I4/mcm AgAuF4 (110) on top of Fm-3m CeO2 (110)
functional: r2SCAN+rVV10
ideal work of separation (W_sep): 1.05 J/m2
shortest nearest-neighbour distance across the interface: 2.20 angstrom
interface dipole barrier: 1.39 eV